{"formula": "Cu", "sg": "Fm-3m", "case": "(110) surface, 6.3 Å film", "xc": "DFT (PBEsol)", "electron work function [eV]": 4.47, "lab value": "work function = 4.5 eV (single crystal, (110) face, angle-resolved photoemission)"}
{"formula": "Ni2GeSi", "sg": "Pmc2_1", "case": "(010)-oriented surface, 17.3 Å thick", "xc": "DFT (PBE)", "electron work function [eV]": 4.33}
{"formula": "Ta6C2N", "sg": "P312", "case": "(11-20)-oriented surface, 10.8 Å thick", "xc": "r2SCAN meta-GGA", "electron work function [eV]": 3.65}
{"formula": "SnGeTe4", "case": "free-standing 2D crystal", "xc": "DFT (PBEsol)", "electron work function [eV]": 5.00}
{"formula": "Mo2W", "sg": "Fmmm", "case": "(001)-oriented surface, 6.7 Å thick", "xc": "DFT (PBE)", "electron work function [eV]": 4.28}
{"formula": "WMoSi4", "sg": "Cmmm", "case": "(100) surface, 6.8 Å film", "xc": "DFT (PBEsol)", "electron work function [eV]": 4.35}
{"formula": "Bi", "case": "thin (11-20)-oriented layer, ~14 Å thick", "xc": "HSEsol", "remark": "doubtful: this k-mesh is coarse for a metal", "electron work function [eV]": 4.26}
{"formula": "Al6In", "sg": "C2/m", "case": "(100)-oriented surface, 4.7 Å thick", "xc": "DFT (PBE)", "electron work function [eV]": 3.89}